r²SCAN predicts that an In atom (with a share of the trapped electrons; neighbours O at 2.13, 2.17 and 2.20 Å; nearest metal Zn at 2.58 Å; 2.58 Å from the defect) at interstitial H (charge -1; as a hydroxyl; nearest metals Ga at 2.4 Å, Zn at 2.5 Å, Zn at 2.5 Å, In at 2.6 Å and In at 3.1 Å) in amorphous InGaZnO4 of low density (5.24 g/cm³) (remark: such values missed their lab check, which had only other elements; a learned potential made the glass; metals trap two of the electrons, and in HSE06 such forms are almost never as stable as charge +1; includes a lasting rearrangement of the glass) has a ¹¹⁵In quadrupolar coupling constant C_Q of -335 MHz and an EFG tensor asymmetry of 0.58.